Q: What does r2SCAN on r2SCAN+rVV10 geometries give for a surface Hf atom (bonded to 6 O, and to S of the adsorbate; 1.6 Å below the adsorbate-free surface's top heavy atom) beside reacted COS (turned into CHO2S (with OH from the slab, on Hf)) on (-111)-oriented monoclinic HfO2 after surface hydroxylation (2.3 × 10¹⁴ terminal and 2.3 × 10¹⁴ bridging OH groups/cm²) (coverage 0.76 per nm²) (remark: other products may be lower)?
A: The Bader charge of Hf (ground state) is 2.64 e and the Bader charge of Hf (with the core hole, counting its charge) is 2.75 e.